Simulation summary

Crystal, Case, Theory, Remark, Lattice thermal conductivity at 300 K with a boundary scattering length of 20 nm [W m⁻¹ K⁻¹], Lattice thermal conductivity at 300 K with a boundary scattering length of 100 nm [W m⁻¹ K⁻¹], Lattice thermal conductivity at 300 K with a boundary scattering length of 1000 nm [W m⁻¹ K⁻¹]
β-carborundum, "Sc_C, q = +1, Sc relaxed into a vacancy–Sc_i-like complex, phonon–electron scattering omitted, n_def = 1 × 10^20 cm^-3", HSE06 (partly with r²SCAN force constants) + T-matrix and Boltzmann transport, "the same calculation in r2SCAN missed its lab check on dopants that give free carriers; the defect's scattering is probably a little low; may not be converged in the phonon mesh; from a small supercell, whose images affect the defect strongly", 24.6, 46.7, 80.3